{"compound": "Hf2 Pt1 Se8 Ti1", "space_group": "P2/m, monoclinic", "method": "rev-vdW-DF2", "remark": "doubtful: the cell and its end members may not have kept one structure", "mixing energy relative to TiPt3Se8 and TiHf3Se8 in the P2/m structure [meV atom⁻¹]": 30.88}